According to PBEsol, FeRhPdMn (I-4m2) has a theoretical density of 10.08 g/cc, an avg. NN distance rNN of 2.617 Å, a length of lattice vector a of 3.865 Å, a cell parameter along the c axis of 7.062 Å and an average distance from the Rh site to its 12 nearest neighbors of 2.656 Å. According to PET-MAD-S 1.6 (machine-learned potential), CsCaClBr2 (Cmcm) has an average volume per atom of 34.8 Å³ per atom. According to r²SCAN+rVV10, monoclinic ZrMo₂SnS₈ (P2/m) (at 4 gigapascals) has a theoretical bandgap energy of 0.00 eV. At the PET-OMAD-S (machine-learned potential) level, tetragonal PdCuAsO (P4/nmm) shows an average volume per atom of 16.3 Å³ per atom.